Formula  Functional  Remark  Result
one indium atom on an unsupported 1H-MoSe<sub>2</sub> monolayer with two neighbouring columns of selenium removed  RPBE on r²SCAN+rVV10 geometries  not checked against measurements; leaving the opening costs more  trans-sheet penetration energy barrier measured from the as-landed position 1.08 eV
one Ru atom on free-standing graphene with a trivacancy  RPBE on r²SCAN+rVV10 geometries  not checked against measurements; leaving the opening costs more  trans-sheet penetration energy barrier measured from the as-landed position 0.56 eV
free-standing h-BN monolayer with one six-membered ring removed, plus one Sr adatom  r²SCAN+rVV10  not checked against measurements; the atom falls into the opening, which then holds it; leaving the opening costs more  trans-sheet penetration energy barrier measured from the as-landed position 0.00 eV
one Ir atom on free-standing monolayer h-BN with a single B vacancy  rev-vdW-DF2 on r²SCAN+rVV10 geometries  not checked against measurements; leaving the opening costs more  trans-sheet penetration energy barrier measured from the as-landed position 2.12 eV
single Mg atom on freestanding pristine monolayer HfS<sub>2</sub> in the 1T phase  RPBE on r²SCAN+rVV10 geometries  not checked against measurements; may not be converged  trans-sheet penetration energy barrier measured from the as-landed position 3.55 eV
W single atom + V_Se(top) in free-standing InSe monolayer  HSE06+rVV10 on r²SCAN+rVV10 geometries  not checked against measurements; may not be converged; a trap on the path costs more to leave; from below, a trap on the path costs more to leave; the highest hop lies on one face, not in the crossing; assumes that the spin changes freely; leaving the opening costs more  energy barrier for penetration through the sheet from above, measured from the landing site 1.69 eV; through-layer migration barrier for an atom landing on the lower face, relative to its landing site 0.77 eV
one W atom adsorbed on free-standing monolayer graphene with a pentagon-heptagon grain boundary of tilt angle 21.8°  rev-vdW-DF2 on r²SCAN+rVV10 geometries  not checked against measurements; assumes that the spin changes freely  trans-sheet penetration energy barrier measured from the as-landed position 2.43 eV
one V atom on free-standing monolayer 1H-MoS2 with a 21.8° tilt boundary of pentagons and heptagons, with Mo-Mo bonds  HSE06+rVV10 on r²SCAN+rVV10 geometries  not checked against measurements; leaving the opening costs more  trans-sheet penetration energy barrier measured from the as-landed position 0.84 eV
single In atom on freestanding 1T-SnS<sub>2</sub> monolayer with one S vacancy in the top S layer  RPBE on r²SCAN+rVV10 geometries  not checked against measurements  energy barrier for penetration through the sheet from above, measured from the landing site 2.06 eV; through-layer migration barrier for an atom landing on the lower face, relative to its landing site 2.32 eV; activation energy for penetration of the sheet from its lowest-energy site 2.19 eV
one Nb atom on free-standing monolayer 1H-TaS2 with two S vacancies, one in each face and as close as they can be  rev-vdW-DF2  not checked against measurements  trans-sheet penetration energy barrier measured from the as-landed position 2.57 eV
Nb adatom on free-standing O-doped 1H-MoS<sub>2</sub> monolayer (one upper-face S replaced by O)  HSE06+rVV10 on r²SCAN+rVV10 geometries  not checked against measurements; a trap on the path costs more to leave; from below, a trap on the path costs more to leave; assumes that the spin changes freely  energy barrier for penetration through the sheet from above, measured from the landing site 2.24 eV; through-layer migration barrier for an atom landing on the lower face, relative to its landing site 1.41 eV
one Sc atom on free-standing graphene with a Stone-Wales defect  RPBE on r²SCAN+rVV10 geometries  not checked against measurements  trans-sheet penetration energy barrier measured from the as-landed position 4.48 eV
single Cu atom on suspended 1H-MoS<sub>2</sub> monolayer with a nearest opposite-face pair of S vacancies at 6% biaxial tension  rev-vdW-DF2 on r²SCAN+rVV10 geometries  not checked against measurements; leaving the opening costs more  trans-sheet penetration energy barrier measured from the as-landed position 0.23 eV
single Pb atom on freestanding 1T-ZrS<sub>2</sub> monolayer with two S vacancies at nearest sites on opposite faces  r²SCAN+rVV10  not checked against measurements; may not be converged; the empty opening is metastable; assumes that the spin changes freely  trans-sheet penetration energy barrier measured from the as-landed position 1.12 eV
one Pb atom on free-standing monolayer graphene with a V2 defect singly H-terminated at all 4 rim sites  rev-vdW-DF2 on r²SCAN+rVV10 geometries  not checked against measurements  trans-sheet penetration energy barrier measured from the as-landed position 3.71 eV; activation energy for penetration of the sheet from its lowest-energy site 3.80 eV
isolated Mo atom on suspended defect-free graphene, strained 4% biaxially in tension  RPBE on r²SCAN+rVV10 geometries  not checked against measurements; assumes that the spin changes freely  trans-sheet penetration energy barrier measured from the as-landed position 4.93 eV
one Zn atom on free-standing monolayer 1H-MoSe2 with one Mo vacancy  rev-vdW-DF2 on r²SCAN+rVV10 geometries  not checked against measurements; leaving the opening costs more  trans-sheet penetration energy barrier measured from the as-landed position 0.00 eV
one Al atom on free-standing monolayer 1T-PtS2 with one S vacancy in the upper face  rev-vdW-DF2 on r²SCAN+rVV10 geometries  not checked against measurements; may not be converged; assumes that the spin changes freely  energy barrier for penetration through the sheet from above, measured from the landing site 2.23 eV; through-layer migration barrier for an atom landing on the lower face, relative to its landing site 0.73 eV
one Bi atom on free-standing graphene with a divacancy whose 4 rim atoms are replaced by O  r²SCAN+rVV10  not checked against measurements; assumes that the spin changes freely  trans-sheet penetration energy barrier measured from the as-landed position 2.30 eV
single Pd adatom on free-standing pristine graphene  RPBE on r²SCAN+rVV10 geometries  not checked against measurements  trans-sheet penetration energy barrier measured from the as-landed position 9.72 eV
one Hf atom on free-standing monolayer 1T-ZrS2 with two S vacancies, one in each face and as close as they can be  rev-vdW-DF2 on r²SCAN+rVV10 geometries  not checked against measurements; the empty opening is metastable; assumes that the spin changes freely  trans-sheet penetration energy barrier measured from the as-landed position 1.56 eV
one Ru atom on free-standing monolayer 1H-TaS2 with one Ta vacancy  rev-vdW-DF2  not checked against measurements; the atom falls into the opening, which then holds it; a hop in from further out wasn't calculated; leaving the opening costs more  trans-sheet penetration energy barrier measured from the as-landed position 0.00 eV
one Bi atom on free-standing monolayer 1H-MoSe2 with two Se vacancies, one in each face and as close as they can be  RPBE on r²SCAN+rVV10 geometries  not checked against measurements  trans-sheet penetration energy barrier measured from the as-landed position 2.77 eV
1H-MoTe<sub>2</sub> monolayer, free-standing, with one top-side Te point vacancy and one Na atom  HSE06+rVV10 on r²SCAN+rVV10 geometries  not checked against measurements  energy barrier for penetration through the sheet from above, measured from the landing site 3.63 eV; through-layer migration barrier for an atom landing on the lower face, relative to its landing site 3.63 eV